First-principles data

Within r2SCAN+rVV10, N2O on the 2×1 reconstructed Si(100) surface terminated by one H per dimer atom (adsorbed without dissociation, 0.85/nm²) (remark: at best metastable, as a reacted form is lower in r2SCAN+rVV10) is found to have a minimum non-bonding separation of adsorbate O from surface Si of 3.47 Å, a largest Δr(N–O) upon adsorption of 0.002 Å and a largest adsorption-induced change in N-N bond length of -0.001 Å.